According to HSE, RbBiSe2 [R-3m] has a theoretical minimum direct band gap of 2.12 eV. According to r²SCAN, Fe7Ni [Im-3m] has a B_0 of 192 GPa. At the r²SCAN level, the (01-12) face of Mn4Fe3Al [R-3m] shows a surface energy per unit area of 2.0 J/m². According to r²SCAN+U, the (110) face of inverse spinel NFO [Imma] has a CO adsorption energy (ΔE_ads) at a cationic metal or metalloid center of -0.58 eV. At the r²SCAN level, Ba2O(OH)2 [C2/m] shows a D_calc of 5.02 g cm⁻³, a decomposition energy (negative if stable) of 19 meV per atom and a cohesive energy of the solid of 4.62 eV/atom. According to r²SCAN+rVV10, Cd(SH)Br [Pmn2_1] has a B_0 of 42 GPa. According to r²SCAN, the (001) face of KHC5O4S2 [P2_1/c] has a surface energy per unit area of 0.1 J/m². At the r²SCAN level, the (110) face of eta-Nb3Fe3N shows a surface energy per unit area of 2.7 J/m². Experiment gives Ti3O5 (C2/m) a formation enthalpy of -584 kcal/mol (298 K). At the r²SCAN level, Ti3O5 [Cmcm] shows an enthalpy of formation of -3.2 eV/atom. At the HSE level, Ag2ZrTe3 [C2/m] shows a theoretical minimum direct band gap of 1.10 eV and a theoretical E_g (with SOC) of 0.79 eV. At the r²SCAN level, the (011) face of Ba2Lu2O5 [Ima2] (remark: may be polar) shows a surface energy per unit area of 1.1 J/m². According to r²SCAN, Cu2HgSnTe3Se [Cm] has a lowest formation energy of an A_B + B_A antisite defect pair of 0.15 eV. According to r²SCAN, the (103) face of beryllium diphosphide [I4_1/amd] has a surface energy per unit area of 1.1 J/m². At the r²SCAN level, Sr2LuBiO6 [P21/c] shows a magnetic moment per atom of 0.0 Bohr magnetons per atom. At the HSE level, In2Ga4O9 [P-3c1] shows a theoretical minimum direct band gap of 3.78 eV. At the HSE level, ordered Cd0.6Zn0.4Te0.2S0.8 [Imm2] shows a theoretical band gap of 1.3 eV. At the r²SCAN+rVV10 level, Na3In2Sb3 [Cmcm] shows an average volume per atom of 30 Å3/atom. At the r²SCAN level, sodium monosilicide [C2/c] shows a total (electronic + ionic) dielectric constant ε_0 for screening of a point charge of 14.2. According to r²SCAN+rVV10, Sr9Sn3N2 [P-3m1] has a D_calc of 4.52 g cm⁻³, a decomposition energy (negative if stable) of -22 meV per atom, a cohesive energy of the solid of 3.51 eV/atom and an electronic density of states at the Fermi level N(E_F) of 0.48 per eV per atom. At the HSEsol level, ScGa15Te8Se32 [I-4] shows a theoretical E_g (with SOC) of 2.19 eV, a D_calc of 5.34 g cm⁻³ and a decomposition energy (negative if stable) of 18 meV per atom. At the vdW-DF3-opt2 level, Al(SH)S [Cmc21] shows an average volume per atom of 17 Å3/atom. According to r²SCAN, trirutile nickel tantalate has a D_calc of 8.45 g cm⁻³, a decomposition energy (negative if stable) of -32 meV per atom and a cohesive energy of the solid of 6.87 eV/atom. In the lab, AgNO3 (Pbca) shows a formation enthalpy of -123.1 kJ/mol (298 K). At the HSE level, silver(I) nitrate [R3m] shows an enthalpy of formation of -0.2 eV/atom. According to HSE, NaY4Cu3W8O32 [C2] has a theoretical band gap of 2.5 eV. At the r²SCAN+rVV10 level, CuHg2BSe4 [I-4] shows a D_calc of 7.43 g cm⁻³, a decomposition energy (negative if stable) of 38 meV per atom and a cohesive energy of the solid of 3.02 eV/atom. According to r²SCAN+rVV10, yttrium sesquitelluride [Fddd] (NSP calculation) has a theoretical band gap of 0.9 eV. According to r²SCAN+U, at the ground state's structure, lanthanum copper oxysulfide [P4/nmm] has a Ce(III) 5d level depth below E_C (est.) of -0.12 eV. According to r²SCAN, Hf2Cu2Ga3 [I4/mmm] has an average volume per atom of 16 Å3/atom. At the r²SCAN level, Ba3In2O5Cl2 [I4/mmm] shows a B_0 of 73 GPa. At the HSE level, Ca2AgTaO6 [P21/m] shows a theoretical minimum direct band gap of 1.87 eV and a theoretical E_g (with SOC) of 1.67 eV. According to HSE, ordered CuIn0.5Ga0.5S2 [I-4] has an average volume per atom of 20 Å3/atom. Experimentally, BaTa2O6 (phase not stated) has a static permittivity of 22 (film, sputtered). According to HSE, BaTa2O6 [Pbam] has a static k value of 46.